We ran r²SCAN+SOC on orthorhombic ZrPtSi (Pnma, #62) (relaxed using the r2SCAN functional, b the shortest axis and c the longest) (remark: its Fermi surface is small, so slight doping could change this greatly) and found that its ⟨v_F⟩ is 3.06 ×10⁵ m/s.

When monoclinic Pb2P3O10 (Cm, #8) (geometry optimized at the r²SCAN level, axis convention c < a < b) is calculated with PBEsol, the ⟨v_F⟩ is 1.80 ×10⁵ m/s.

We ran HSE06 on orthorhombic Y3Zn11 (Immm, #71) (r²SCAN geometry, a < b < c setting) and found that its ⟨v_F⟩ is 6.53 ×10⁵ m/s.

When Td-TaIrTe4 (r²SCAN geometry, a < b < c setting) is calculated with PBEsol (remark: without dispersion, so weakly bound layers or chains may lie too far apart; its Fermi surface is small, so slight doping could change this greatly), the ⟨v_F⟩ is 2.48 ×10⁵ m/s.

We ran PBEsol on La5Pb3As (P63/mcm) (r2SCAN structure) (remark: its Fermi surface is small, so slight doping could change this greatly) and found that its ⟨v_F⟩ is 1.83 ×10⁵ m/s.

We ran LAK on tetragonal SrMgIn3 (I-4m2, #119) (structure optimized with r2SCAN) and found that its ⟨v_F⟩ is 9.60 ×10⁵ m/s.

When rock-salt LaSe (Fm-3m) (r2SCAN structure) is calculated with HSE06 (remark: without dispersion, so weakly bound layers or chains may lie too far apart), the ⟨v_F⟩ is 9.35 ×10⁵ m/s.

We ran LAK on orthorhombic Zr3NiO (Cmcm, #63) (DFT-r2SCAN optimised structure, a_0 < c_0 < b_0) and found that its ⟨v_F⟩ is 3.59 ×10⁵ m/s.

We ran r2SCAN on orthorhombic Sc2Os5B4 (Pbam, #55) (geometry optimized at the r²SCAN level, axis convention c < a < b) and found that its ⟨v_F⟩ is 2.86 ×10⁵ m/s.

When NaTl-type LiZn (structure optimized with r2SCAN) is calculated with PBEsol, the ⟨v_F⟩ is 10.7 ×10⁵ m/s.

We ran r²SCAN+SOC on Hf2Cd (I4/mmm) (r2SCAN structure) and found that its ⟨v_F⟩ is 4.62 ×10⁵ m/s.

When Li2Rh3B2 (Pbam) (r2SCAN structure, axes c < a < b) is calculated with r2SCAN, the ⟨v_F⟩ is 6.82 ×10⁵ m/s.

We ran r²SCAN+SOC on rhombohedral Pd3Tl2Se2 (R-3m, #166) (structure optimized with r2SCAN) and found that its ⟨v_F⟩ is 3.91 ×10⁵ m/s.

When cubic LiPt7 (Fm-3m, #225) (structure optimized with r2SCAN) is calculated with PBEsol, the ⟨v_F⟩ is 5.13 ×10⁵ m/s.

We ran HSE06 on epsilon-ZrH2 (I4/mmm) (r2SCAN structure) and found that its ⟨v_F⟩ is 6.42 ×10⁵ m/s.

We ran r²SCAN+SOC on monoclinic OsGe2 (C2/m, #12) (crystal structure from r²SCAN, cell edges b, c, a in order of increasing length) (remark: its Fermi surface is small, so slight doping could change this greatly; it has a gap, or nearly one, in some functional, so may be no metal) and found that its ⟨v_F⟩ is 2.25 ×10⁵ m/s.

We ran r²SCAN+SOC on tetragonal YNi4As2 (P4_2/mnm, #136) (structure optimized with r2SCAN) and found that its ⟨v_F⟩ is 2.74 ×10⁵ m/s.

When CoSb2 (Pnnm) (r2SCAN structure, axes c < a < b) is calculated with HSE06, the ⟨v_F⟩ is 8.05 ×10⁵ m/s.

When rhombohedral ScIr3Si7 (R-3c, #167) (structure optimized with r2SCAN) is calculated with r2SCAN (remark: its Fermi surface is small, so slight doping could change this greatly), the ⟨v_F⟩ is 3.06 ×10⁵ m/s.

When orthorhombic ZrNiSb (Pnma, #62) (relaxed using the r2SCAN functional, b the shortest axis and c the longest) is calculated with r²SCAN+SOC, the ⟨v_F⟩ is 3.41 ×10⁵ m/s.

We ran HSE06 on cubic ScIr3B (Pm-3m, #221) (structure optimized with r2SCAN) and found that its ⟨v_F⟩ is 5.25 ×10⁵ m/s.

When NiAs-type ScTe (P63/mmc) (r2SCAN structure) is calculated with r2SCAN (remark: without dispersion, so weakly bound layers or chains may lie too far apart), the ⟨v_F⟩ is 3.97 ×10⁵ m/s.

We ran HSE06 on Li2AgIn (F-43m) (r2SCAN structure) and found that its ⟨v_F⟩ is 12.3 ×10⁵ m/s.

When ScOsB2 (Pnma) (r2SCAN structure, axes b < a < c) is calculated with PBEsol, the ⟨v_F⟩ is 2.42 ×10⁵ m/s.

We ran LAK on L12 YIn3 (structure optimized with r2SCAN) and found that its ⟨v_F⟩ is 9.73 ×10⁵ m/s.

When YNi4Si (Cmmm) (r2SCAN structure, axes c < a < b) is calculated with r²SCAN+SOC, the ⟨v_F⟩ is 4.40 ×10⁵ m/s.

We ran r²SCAN+SOC on orthorhombic Nb2C (Pnma, #62) (crystal structure from r²SCAN, cell edges b, c, a in order of increasing length) and found that its ⟨v_F⟩ is 3.92 ×10⁵ m/s.

When YNiB4 (I4/mmm) (r2SCAN structure) is calculated with LAK, the ⟨v_F⟩ is 3.51 ×10⁵ m/s.

We ran r²SCAN+SOC on hexagonal NiPdAs (P-62m, #189) (structure optimized with r2SCAN) and found that its ⟨v_F⟩ is 4.11 ×10⁵ m/s.

We ran HSE06 on hexagonal TiRuP (P-62m, #189) (structure optimized with r2SCAN) and found that its ⟨v_F⟩ is 3.08 ×10⁵ m/s.

We ran LAK on trigonal Cu3P (P-3m1, #164) (structure optimized with r2SCAN) (remark: the lattice has imaginary phonons at 295 K in one or more functionals) and found that its ⟨v_F⟩ is 6.97 ×10⁵ m/s.

We ran LAK on CsCl-type ScPt (structure optimized with r2SCAN) (remark: the lattice has imaginary phonons at 295 K in one or more functionals) and found that its ⟨v_F⟩ is 8.86 ×10⁵ m/s.